First-principles data

D024 TiPt3 (space group P63/mmc), Li substituting for Pt (site 2 of 2), 1 in 24 | r²SCAN (remark: doubtful: the cell, or its vacuum, may be too small for this result) | average nearest-neighbor distance at the 12-coordinate dopant site 2.753 Å
Zr6NO (space group P-31c), F substituting for O, 1 in 4 | HSE06 | substitutional energy 1.84 eV
Nb2CoAl3 (space group P63/mmc) | r2SCAN-L | DOS near EF (about ±0.4 eV) 0.705 states/eV per atom
Rb2K2HClBr2 (space group P2/m) | r2SCANh (remark: doubtful: it includes the strain energy of another functional's geometry) | energy relative to the composition-weighted average of K₄HClBr₂ and Rb₄HClBr₂ in their P2/m forms 10.54 meV atom⁻¹